- BaCoZnAl [R3m]: vdW-DF density of states within about 0.2 eV of the Fermi level 0.809 states/eV per atom, mean Fermi velocity 3.183 10⁵ m/s
- SnYZn [P6₃/mmc], (0001) plane strained biaxially by +0.5%: r2SCAN+D3(BJ) density of states within about 0.2 eV of the Fermi level 0.424 states/eV per atom, energy relative to the unstrained cell 0.495 meV/atom, mean in-plane stress, positive in tension 0.670 GPa
- FeGaNi₂ [I4/mmm], in the unit cell of FePt₂Ga: v2-sregTM density of states within about 0.2 eV of the Fermi level 1.069 states/eV per atom, mean Fermi velocity 2.544 10⁵ m/s, spin polarisation near the Fermi level -62.88 %, largest spin moment on one atom 3.055 μB
- Cr₃Mn₂Mo₂Ru [Pmmm]: PBEsol (remark: doubtful) density of states within about 0.2 eV of the Fermi level 1.049 states/eV per atom, spin polarisation near the Fermi level 45.72 %, shear modulus (Hill average) 107.0 GPa, Young's modulus (Hill average) 272.7 GPa, largest spin moment on one atom 2.823 μB, Poisson's ratio (Hill average) 0.274
- Y3RuGa3Ge2 [P-62m]: PBEsol density of states within about 0.2 eV of the Fermi level 0.371 states/eV per atom, shear modulus (Hill average) 61.71 GPa, Young's modulus (Hill average) 152.5 GPa, elastic constant C11 150.9 GPa, elastic constant C12 47.48 GPa, elastic constant C13 74.13 GPa
- FeHfPtSi₂ [I4̄m2]: r2SCAN density of states within about 0.2 eV of the Fermi level 0.394 states/eV per atom, shear modulus (Hill average) 103.0 GPa, Young's modulus (Hill average) 265.4 GPa, elastic constant C11 321.9 GPa, elastic constant C12 154.5 GPa, elastic constant C13 136.8 GPa
- CaLaTe₄Y₂ [P2/m], +1.6% uniaxial strain parallel to [001]: r2SCAN+SOC density of states within about 0.2 eV of the Fermi level 0.528 states/eV per atom
- YNiSn2 [Cmcm], on the lattice of YNiGe2: SG4 density of states within about 0.2 eV of the Fermi level 0.368 states/eV per atom
- Au₆LaSi₂ [P4/mmm], (001) plane strained biaxially by -1.6%: r2SCAN+rVV10 density of states within about 0.2 eV of the Fermi level 0.338 states/eV per atom, mean in-plane stress, positive in tension -0.493 GPa
- MoS2 [R-3m]: rVV10 density of states within about 0.2 eV of the Fermi level 0.465 states/eV per atom, mean Fermi velocity 3.604 10⁵ m/s, shear modulus (Hill average) 34.61 GPa, Young's modulus (Hill average) 84.04 GPa, elastic constant C11 154.9 GPa, elastic constant C12 2.28 GPa; vs expt.: MoS2 (phase not stated): Young's modulus = 270 GPa (single and few-layer)
- Mo₂NbS₃Se₃ [P3m1]: HSE06+D3(BJ) density of states within about 0.2 eV of the Fermi level 0.202 states/eV per atom
- Mo₂N₃Ti₂ [I4/mmm]: AM05 density of states within about 0.2 eV of the Fermi level 0.391 states/eV per atom
- LiHf2Cl6 [P-31m], at 0.5 GPa: HISS density of states within about 0.2 eV of the Fermi level 0.535 states/eV per atom
- CrRb₃Te₄ [I4̄3m], (001) plane strained biaxially by -1.5%: LDA density of states within about 0.2 eV of the Fermi level 0.537 states/eV per atom, spin polarisation near the Fermi level 99.60 %, largest spin moment on one atom 1.376 μB
- Gd2Zn2In [P4/mbm]: HSE12s density of states within about 0.2 eV of the Fermi level 0.490 states/eV per atom, spin polarisation near the Fermi level -32.71 %, largest spin moment on one atom 7.333 μB
- LaPt₂Zn₂ [P4/mmm]: PBEsol+SOC density of states within about 0.2 eV of the Fermi level 0.487 states/eV per atom